Crystal, Space group, System, Functional, Remark, Result
hexagonal La₂O₃, -, "O interstitial, net spin 0 μB at charge +2 and 1 μB at charge +1, in a metastable form at charge +1", DFT (r2SCAN), one charge is never the lowest (negative U), mass-weighted structural difference ΔQ = (Σ mi ΔR_i²)^½ between charge states +2 and +1 9.12 amu^½ Å; maximum ionic displacement between the +2 and +1 charge states 0.73 Å
MgZn7Se8, F-43m, "B on Se's site, an ordered alloy, on the 16e site with 4 Zn neighbours at a mean 2.47 Å, in the growth that favours it most, with chemical potentials relative to the elements of -0.01 eV for B and -1.7 eV for Se", r2SCAN with HSE06 band edges, not checked against measurements, formation energy for EF in the middle of the band gap 4.23 eV